formula & symmetry & method & result \\
\hline
Sc2Ti2N3 & C2/m & DFT (r2SCAN) & elastic constant C11 345 GPa; elastic constant C12 92.4 GPa; elastic constant C13 120 GPa; elastic constant C22 392 GPa; elastic constant C23 85.5 GPa; elastic constant C33 391 GPa \\
Ba3Cu4Si2 & C2/m & DFT (r2SCAN) & principal EFG component Vzz at the Si site 0.88 ×10²¹ V/m²; asymmetry parameter of the electric field gradient at Si 0.23 \\
Rb3ScSb2Se6 & C2/m & r2SCAN+rVV10 & Se 4p electron count per atom (filled states) 4.8; Se 4p-band center vs. VBM (occupied states) -2.23 eV \\
Rb2NaMoF6 & Fm-3m & r2SCAN+U & mean net atomic charge of Rb from Bader analysis 0.91 e; mean net atomic charge of Na from Bader analysis 0.90 e; mean net atomic charge of Mo from Bader analysis 2.14 e; mean net atomic charge of F from Bader analysis -0.81 e \\
Pd5Cu4Ag & P4/mmm & DFT (r2SCAN) & real part of the dielectric constant at a wavelength of 633 nm -8.1; imaginary part of the dielectric function at 633 nm 19 \\
In5Ga4 & C2/m & DFT (r2SCAN) & absorptive part of the interband relative permittivity at 0.5 eV 181; absorptive part of the interband relative permittivity at 0.75 eV 138; absorptive part of the interband relative permittivity at 1 eV 92; absorptive part of the interband relative permittivity at 1.25 eV 65; absorptive part of the interband relative permittivity at 1.5 eV 46; absorptive part of the interband relative permittivity at 2 eV 24 \\
TiPd2Zn & Pmmn & DFT (r2SCAN) & real part of the dielectric constant at a wavelength of 633 nm -0.11; imaginary part of the dielectric function at 633 nm 23 \\
K2PoCl8 & C2/m & r2SCAN+rVV10 & principal EFG component Vzz at the K site 1.19 ×10²¹ V/m²; asymmetry parameter of the electric field gradient at K 0.64; absolute value of the nuclear quadrupole coupling constant of potassium 1.74 MHz; frequency of the uppermost K NQR line 0.927 MHz; principal EFG component Vzz at the Po site -2.38 ×10²¹ V/m²; asymmetry parameter of the electric field gradient at Po 0.13 \\
C7H10N2O5 & P2_1 & r2SCAN+rVV10 & dNN(H–O) 0.99 Å; dNN(H–N) 1.05 Å; dNN(C–H) 1.09 Å; dNN(C–O) 1.25 Å; dNN(C–N) 1.33 Å; shortest C–C bond length 1.35 Å \\
KTl3In2I6 & C2/m & r2SCAN+rVV10 & energy separation between the two highest valence bands 0.25 eV \\
BaEu2CoO5 & Immm & hybrid DFT (HSE06) & calculated min. direct gap 1.02 eV \\
C2H5N3S2 & P2_1 & hybrid DFT (HSE06) & calculated min. direct gap 3.24 eV; calculated band gap in the presence of spin-orbit coupling 3.18 eV \\
Mn3FeAsP3 & Pm & DFT (r2SCAN) & average volume per atom 13 Å³/atom \\
Ti3Rh2Sn3 & P-62m & DFT (r2SCAN) & total magnetic moment per atom 0.1 Bohr magnetons per atom \\
Mg3NiPt2In3 & P-62m & DFT (r2SCAN) & dNN(Ni–In) 2.60 Å; dNN(Pt–In) 2.79 Å; dNN(Mg–Pt) 2.84 Å \\
Ba2Pd6CuSi & C2/m & DFT (r2SCAN) & absorption cross section per unit volume of a small sphere in water from 400 to 700 nm 17 μm²/μm³; absorption cross section per unit volume of a small sphere in water from 700 to 1350 nm 5.4 μm²/μm³ \\